DFT-r2SCAN predicts that oxygen vacancy near the Si4O5N2/Si(001) interface (0.3 Å into the amorphous Si4O5N2 from interface 1, total charge 0, reaction: Si-Si + H2O → Si-OH + H-Si) (remark: one path at one site in one model; an end point may not be fully relaxed; the path dips below its end; not checked against measurements) has an energy of the final state relative to the neutral site alone and H2O in the gas of 0.66 eV.

DFT-PBEsol predicts that Ba-doped, O-deficient anatase TiO2 (1 Ba_Ti + 1 V_O in 8 f.u.) (lowest-energy config. found, stress σ = 0, s.g. P1) (remark: not checked against measurements; the anatase cell is probably only metastable; the anatase cell is partly reconstructed; functionals give different space groups) has a calculated band gap of 2.09 eV.

r2SCAN+rVV10 gives the reaction RuO4 → RuO4* (between the inhibitors) at a full inhibitor layer of butylphosphonic acid (bound by BuPO3H2 → PC4H10O3* + ½ H2; 5.4 per nm²), less one molecule per cell, on bare copper(111) (1.48 nm² supercell) (remark: not checked against measurements; the inhibitors move aside, over an unknown barrier; the reference layer relaxed to a lower form) a reaction energy (from the separated reactants to the adsorbed products) of -2.20 eV.

LC-ωPBE-D3(BJ)/SMD//B3LYP-D4 predicts that the aqueous cleavage of the Sn-O bond of Sn(CH3)(OH)2-OSn(OH)2CH3 (a cluster model of a tin-oxo resist) by acid hydrolysis with H3O⁺ (3 further explicit waters, etchant at 1 mol/L, hydrolysis) (remark: this method missed its lab check; includes the metal's uptake of water; the metal may hold too few waters; forms with a further bridge, which can be much lower, were left out) has a Gibbs energy of the reactant complex relative to the separated reactants (25 °C) of -23.7 kJ/mol and a Gibbs energy of the product complex relative to the separated reactants (25 °C) of -11.2 kJ/mol.

r2SCAN+rVV10 gives Fe-for-Ti substitution at the (100) 180° domain wall of tetragonal BaTiO3 (strained to match SrTiO3 in a and b, defect carrying charge -1 at (0.5, 0.5, 0.5) in units of the non-polar parent's lattice vectors, sheet density of one defect per 65 Å² of wall, wall translated with a flat profile) (remark: not checked against measurements; uncorrected for its images' field, which can attract the wall) a barrier for the wall to step through the defect (easier direction) of 0.169 eV, a barrier for the wall to step through the defect (harder direction) of 0.169 eV, a highest overall climb for the wall to pass the defect (easier direction) of 0.306 eV and a highest overall climb for the wall to pass the defect (harder direction) of 0.306 eV.

ωB97X-D3(BJ) predicts that gaseous SiH3(NMe2)⁺ (doublet, cation of: (dimethylamino)silane) has a zero-point energy of 2.896 eV.

r2SCAN with semicore states gives a Zn atom (bonded to 4 O at 1.94 to 2.12 Å) in amorphous phase of In-Ga-Zn-O with 5:1:6 cation stoichiometry (defect-free quenched configuration #2) (remark: such values missed their lab check; a learned potential made the glass; the sign means little, as η is near 1) a quadrupole coupling C_Q of ⁶⁷Zn of 28.6 MHz.

DFT-PBEsol predicts that Pca2_1 HfO2:(Y,Gd) with 3.12% Y and 3.12% Gd on the cation sublattice and 1.56% charge-compensating V_O on the O sublattice (zero stress, single Hf30YGdO63 SQS, single domain, axis 1 ∥ long axis, axis 3 ∥ P (fluorite reference)) (remark: not checked against measurements) has an elastic constant C11 of 369 GPa, an elastic constant C22 of 378 GPa, an elastic constant C33 of 373 GPa, an elastic constant C23 of 126 GPa, an elastic constant C13 of 116 GPa and an elastic constant C12 of 147 GPa.

HSE06 on r2SCAN geometries gives a Zn atom (bonded to 4 O; 3.58 Å from the defect) at interstitial H (charge -1; as H on metal; nearest metals Zn at 1.8 Å, In at 2.0 Å, Zn at 2.1 Å, Ga at 3.1 Å and Ga at 3.4 Å) in a-InGaZnO4 cooled at a rate of 3 × 10¹² K/s (remark: such values missed their lab check; a learned potential made the glass; usually not the lowest form at this charge; includes a lasting rearrangement of the glass) a quadrupole coupling C_Q of ⁶⁷Zn of -23.2 MHz.

RPBE//r2SCAN+rVV10 gives the removal of one surface atom as HfCl4(g) on initially clean amorphous HfO2 with 5.0 O atoms per nm² each replaced by 2 Cl (1.20 nm² surface cell) (remark: not checked against measurements; a rebuilt layer, which a real surface needn't reach; an upper bound; one patch of a glass that a learned potential made) a removal energy (at the easiest site found, with any ligands taken from the surface) of -0.13 eV.

ωB97X-D3(BJ) predicts that the protolytic elimination of HCl from IrCl3 + CH3OH to form Ir(CH3O)Cl2 in the gas phase (remark: a ground state's spin is unsure) has a Ir-O distance (new bond in the first product) of 1.80 Å, a Ir-O Mayer bond order (new bond in the first product) of 1.16 and a Hirshfeld charge on the Ir in the first product of 0.27 e.

RPBE//rev-vdW-DF2 predicts that the reaction SiCl2CH3* → CH3* + SiCl2* on Si-terminated MnP-type RhSi(011) (axes b < a < c) (remark: not checked against measurements) has a reaction energy (each species adsorbed separately) of -0.50 eV.